formula, space group, system, method, result
titanium disilicide (TiSi2), #70, "Ge randomly substituted for Si, Si-site fraction 9%, overall site fraction 6.2/100", PBEsol, typical nearest-neighbor distance d(Ge–Ge) 3.18 Å; typical interatomic distance from germanium to the closest titanium atom 2.56 Å; typical interatomic distance from germanium to the closest silicon atom 2.57 Å; typical nearest-neighbor distance d(Ti–Ti) 3.18 Å; typical interatomic distance from titanium to the closest silicon atom 2.53 Å; typical nearest-neighbor distance d(Si–Si) 2.51 Å
tungsten disilicide (WSi2), #139, "Ge randomly substituted for Si, Si-site fraction 18%, overall site fraction 12.2/100", PBEsol, typical nearest-neighbor distance d(Ge–Ge) 2.68 Å; typical interatomic distance from germanium to the closest tungsten atom 2.63 Å; typical interatomic distance from germanium to the closest silicon atom 2.63 Å; typical nearest-neighbor distance d(W–W) 3.20 Å; typical interatomic distance from tungsten to the closest silicon atom 2.59 Å; typical nearest-neighbor distance d(Si–Si) 2.59 Å